NbFr2At6 (#139)
functional: HSE06
calculated band gap: 1.14 eV

Zn12Cu5Sc2 (#166)
functional: r2SCAN
calculated band gap: 0.00 eV

Ir4Ru2Ni3 (#12)
functional: HSE06
calculated band gap: 0.00 eV

ZnY2S4 thiospinel
functional: GW (G0W0@r²SCAN)
calculated band gap: 2.19 eV